Computed values

Calculations on a silver substitutional on nickel in PtNi2 (P-3m1) (25% silver-substituted, -3% equibiaxial strain in (0001) ∥ cubic {111}) with rSCAN yield a near-Fermi-level density of states (DOS, window half-width ≈ 0.4 eV) of 0.954 states/eV per atom, a degree of spin polarisation around EF of -66.33 %, a total spin magnetic moment of the cell of 2.462 Bohr magnetons and a largest single-site spin moment (m_max) of 0.847 Bohr magnetons.
Calculations on TaWTe4 (P-6m2) ((0001) biaxial strain, ε∥ = -3%) with revPBE (remark: doubtful) yield a near-Fermi-level density of states (DOS, window half-width ≈ 0.4 eV) of 0.495 states/eV per atom.
Calculations on cubic perovskite SrNbO3 (Pm-3m) with r2SCAN meta-GGA yield a near-Fermi-level density of states (DOS, window half-width ≈ 0.4 eV) of 0.234 states/eV per atom.
Calculations on the neutral aluminum vacancy in C38-type manganese aluminum germanide (simulation box of 24 atoms) with DFT (PBEsol) yield a near-Fermi-level density of states (DOS, window half-width ≈ 0.4 eV) of 0.460 states/eV per atom, a degree of spin polarisation around EF of -18.24 %, a total spin magnetic moment of the cell of 14.7 Bohr magnetons and a largest single-site spin moment (m_max) of 1.861 Bohr magnetons.